Compound & Symmetry & System & Functional & Remark & Result \\
\hline
B4C & Cm & interstitial Cr & G0W0@r2SCAN + r2SCAN relaxation energies & a lower state may be missing; less sure for a partly filled d or f shell; the host's gap may be too narrow; not converged with the cell's size; not checked against measurements & (+/0) level relative to the valence band maximum 1.66 eV; (0/-) level relative to the valence band maximum 3.02 eV; (-/2-) level relative to the valence band maximum 3.34 eV \\
di-sec-butylamine adsorbed on bare Cu(111) & - & not dissociated, surface concentration 0.67E14 cm-2 & rev-vdW-DF2 & the same calculation in r2SCAN+rVV10 missed its lab check & E_slab+ads − E_slab − E_ads,free -1.05 eV \\
near-interfacial oxygen vacancy in the Al2O3/Al0.25Ga0.75N(0001) system & - & depth 1.1 Å in the amorphous Al2O3 from interface 1 (Ga-polar (0001) Al0.25Ga0.75N/a-Al2O3), site with 2 Al and 1 Ga neighbours & HSE06 hybrid DFT & one site in one model; this method missed its lab check & 69Ga isotropic hyperfine interaction at the main spin-bearing atom, charge state +1 2028.8 MHz \\
gas-phase dissociative ionization e⁻ + Ti(OMe)3(SMe) → Ti(OMe)2(SMe)⁺ + OCH3 + 2 e⁻ & - & - & B2GP-PLYP-D3(BJ)//ωB97X-D3(BJ) & not checked against measurements & 0 K thermochemical threshold energy 10.73 eV \\